Compound & Case & Functional & Remark & Result \\
\hline
Cl-decorated Si dangling-bond defect (two Si-Si back bonds, one Si-O back bond) close to the Si(001)-HfO2 interface & in the silicon layer, 0.6 Å away from interface 2 with HfO2, bottom (001) face & hybrid DFT (HSE06) & one site in one model; the site was built around H, so may be tight; a lower structure may be missing; not checked against measurements & binding energy (positive if bound) relative to a free Cl atom (charge 0 before and after) 4.06 eV; binding energy (positive if bound) relative to a free Cl atom (Fermi level at the VBM of Si) 3.74 eV; binding energy (positive if bound) relative to a free Cl atom (Fermi level at mid-gap of Si) 4.06 eV; binding energy (positive if bound) relative to a free Cl atom (Fermi level at the CBM of Si) 3.93 eV \\
an O vacancy with added Cl near the interface of amorphous Al2O3 on amorphous InGaZnO4 & 2.0 Å into the amorphous Al2O3 from interface 1 & DFT (r2SCAN) & one site in one model; not checked against measurements & binding energy (positive if bound) relative to a free Cl atom (charge +1 before and after) 4.29 eV \\
O vacancy with added Cl near the interface of orthorhombic Hf0.5Zr0.5O2(100) on amorphous SiO2 & 0.3 Å from interface 1, on the orthorhombic Hf0.5Zr0.5O2 side & hybrid DFT (HSE06) & one site in one model; not checked against measurements & binding energy (positive if bound) relative to a free Cl atom (Fermi level at the VBM of orthorhombic Hf0.5Zr0.5O2) 0.98 eV \\
Cl-decorated Ge dangling-bond defect (two Ge-Ge back bonds, one Ge-O back bond) close to the Ge(001)-Al2O3 interface & in the germanium, 0.8 Å away from interface 1 with Al2O3, top (001) face & DFT (r2SCAN) & one site in one model; the site was built around H, so may be tight; a lower structure may be missing; not checked against measurements & binding energy (positive if bound) relative to a free Cl atom (charge 0 before and after) 3.38 eV; binding energy (positive if bound) relative to a free Cl atom (Fermi level at the VBM of Ge) 3.28 eV; binding energy (positive if bound) relative to a free Cl atom (Fermi level at mid-gap of Ge) 3.15 eV; binding energy (positive if bound) relative to a free Cl atom (Fermi level at the CBM of Ge) 3.02 eV \\